First-principles data

1. aluminum arsenide (No. 216), under [110] uniaxial compressive stress: DFT (r2SCAN) (remark: not checked against measurements; in r2SCAN an instability sets in before the peak) ideal compressive strength (first peak of the true stress) 28.9 GPa, engineering compressive strain at the peak stress 18 %, ratio of the ideal strength to the Young's modulus 0.245
2. PtAl2 (Fm-3m), fluorite-type structure, in compression along [111], other stresses relaxed: RPBE (remark: not checked against measurements; in r2SCAN an instability sets in before the peak) ideal compressive strength (first peak of the true stress) 25.0 GPa, engineering compressive strain at the peak stress 22 %